Calculated properties

RPBE//rev-vdW-DF2 predicts that the reaction Ru(CH3)Cp(CO)2* + H* → RuCp(CO)2* + CH4* on Ru(0001) (remark: the path may rise further; only an estimate, as no saddle converged) has an activation barrier from the separately adsorbed reactants of 1.10 eV. r²SCAN+rVV10//rev-vdW-DF2 predicts that the reaction Rh(C2H4)2(Cp)* + O* → Rh(cyclo[CCHCHCHCH])(C2H4)2* + OH* on Rh(211) (remark: the same calculation in rev-vdW-DF2 missed its lab check; the slab's lower magnetic state isn't used) has an activation barrier from the separately adsorbed reactants of 1.37 eV. RPBE//rev-vdW-DF2 gives the surface reaction MoO₂Cl₂(ads) + Al(ads) → MoO₂Cl(ads) + AlCl(ads) on Mo(321) (remark: the barrier may be too low, as DFT didn't follow the whole path) an activation barrier from the separately adsorbed reactants of 0.43 eV. rev-vdW-DF2 gives the reaction Ir(MeCp)* + O* → Ir(cyclo[C(CH2)CHCHCHCH])* + OH* on Ir(111) (remark: this method missed its lab check; the barrier may be too low, as DFT didn't follow the whole path) an activation barrier from the separately adsorbed reactants of 1.27 eV.